First-principles data

1. diamond cubic Si, scandium at an interstitial site (Scᵢ), charge +2, spin 1/2, about C3v symmetry, nucleus: Si with 4 Si at 2.33 to 2.35 Å, 4.82 Å from the atom with the most spin: DD-PBE0 on HSE06 geometries N↑ − N↓ in the atom's Voronoi cell 0.002 electrons
2. quartz (SiO₂) [P3₂21, No. 154], aluminum-on-silicon substitution next to fluorine at an interstitial site (Al_{Si}–Fᵢ), charge -1, spin 1/2, about C1 symmetry, nucleus: Si with 4 O at 1.63 to 1.70 Å and 1 F at 1.75 Å, 1.7 Å from the atom with the most spin: r2SCAN on HSE06 geometries N↑ − N↓ in the atom's Voronoi cell -0.013 electrons
3. beta-Si₃N₄ [P6₃/m, No. 176], carbon at an interstitial site (Cᵢ), charge +1, spin 1/2, about C1 symmetry, nucleus: Si with 4 N at 1.71 to 1.91 Å, 2.76 Å from the atom with the most spin: DD-PBE0 on HSE06 geometries N↑ − N↓ in the atom's Voronoi cell 0.022 electrons
4. monoclinic HfO₂ [P2₁/c, No. 14], aluminum-on-hafnium substitution next to hydrogen at an interstitial site (Al_{Hf}–Hᵢ), charge +1, spin 1/2, about C1 symmetry, nucleus: Hf with 7 O at 2.03 to 2.20 Å, 2.2 Å from the atom with the most spin: PBEsol on HSE06 geometries (remark: a lower, rearranged state exists) N↑ − N↓ in the atom's Voronoi cell -0.008 electrons
5. 4H-SiC [P6₃mc, No. 186], nickel-on-silicon substitution (Ni_{Si}), 4H polytype, charge +1, spin 1/2, on the hexagonal site of Si, about Cs symmetry, nucleus: Ni with 4 C at 1.92 to 1.94 Å, part of the defect and with the most spin: PBEsol on HSE06 geometries N↑ − N↓ in the atom's Voronoi cell 0.419 electrons
6. rutile SnO₂, titanium-on-tin substitution (Ti_{Sn}), charge +1, spin 1/2, about C2v symmetry, nucleus: Sn with 6 O at 2.02 to 2.20 Å, 2.2 Å from the atom with the most spin, mean of 2 alike: HSE06 hybrid DFT N↑ − N↓ in the atom's Voronoi cell -0.006 electrons, Ns↑ − Ns↓ in the atom's PAW sphere -0.003 electrons, local p-channel spin population (PAW-sphere projection) -0.006 electrons, d contribution to the site's PAW-sphere spin magnetisation -0.003 electrons, f-projected spin magnetization within the atom's PAW sphere 0.001 electrons